We ran DFT (PBEsol) on Sr₂In₂Al₂Te₅Se₃ [P1] and found that its me* is 0.22 m_e.
We ran GAM on SrInO6I [P312] and found that its me* is 0.46 m_e.
When AgAlSiO₄ [I-4] is calculated with DFT (r2SCAN), the me* is 0.46 m_e.
We ran MGGAC on zinc germanium dinitride [R-3m] and found that its me* is 0.35 m_e.